Simulation summary

## AgBi5Te8 in No. 216
r2SCAN shifted to the HSE06 gap+SOC results
absorption coefficient at 589 nm from direct transitions: 50 per μm
limiting efficiency of a 0.5-micrometre-thick solar cell based on the direct absorption spectrum: 19.6 %

## C18H16FeNO3Re in No. 2
r2SCAN+rVV10 results
formation energy per atom: -0.08 eV/atom